According to r2SCAN+rVV10, HfRuGa<sub>5</sub> (space group P4/mmm) has a mean density of states in a window of roughly ±0.2 eV centred on E<sub>F</sub> of 0.331 states/eV per atom.

At the DFT (r2SCAN) level, pseudocubic Si3P4 (space group P-43m) shows a computed minimum direct energy gap of 0.735 eV.

At the PET-OMat-S (machine-learned potential) level, Zr3Au6Fe2Co (space group C2/m) shows an E<sub>form</sub> of -0.2 eV per atom.

At the hybrid DFT (HSE06) level, Be<sub>2</sub>Mg<sub>2</sub>OTe<sub>3</sub> (space group P-4m2) shows a ρ of 4.396 g/cm³, an average distance from each atom to its closest neighbor of 2.386 Å, an a-axis lattice constant of 3.909 Å, a lattice constant c of 11.50 Å and an O-site bond length averaged over the 4 nearest neighbours of 2.022 Å.